Computed values

## monoclinic hafnium oxide (P2_1/c, No. 14), As_O center, O site in a shell of 3 Hf, mean radius 2.08 Å, charge states +3 and +2 with net moments of 0 μB and 1 μB respectively, the +3 state being metastable
DFT (r2SCAN) results
remark: it has rearranged away from the named sites; one charge is never the lowest (negative U); this method missed its lab check
triple donor level (3+/2+) above E_v: 1.78 eV
triple donor level (3+/2+) below E_c: 2.81 eV

## 2H-molybdenum diselenide (P6_3/mmc, No. 194), Ti_Mo center
r2SCAN+rVV10 with HSE06 band edges results
remark: less sure for a partly filled d or f shell; a lower state may be missing; this method missed its lab check
acceptor ionization energy (0/-): 0.34 eV
acceptor level (0/-) below E_c: 1.05 eV

## an adatom of S on free-standing monolayer SnS (puckered)
hybrid DFT (HSE06) results
remark: the defect holds the carrier little better than the perfect sheet does; one charge is never the lowest in HSE06 (negative U); such values missed their lab check
donor level (+/0) above E_v: 0.11 eV
donor ionization energy (+/0): 2.12 eV
(+1/0) charge transition level relative to the vacuum level: -5.10 eV

## zinc-blende SiGe, Co_i center, alloy with ordered site occupancy, spin-only moment 2 μ_B at charge state +1, 3 μ_B at charge state 0
HISS results
remark: this method missed its lab check
donor level (+/0) above E_v: 1.28 eV
donor ionization energy (+/0): 0.07 eV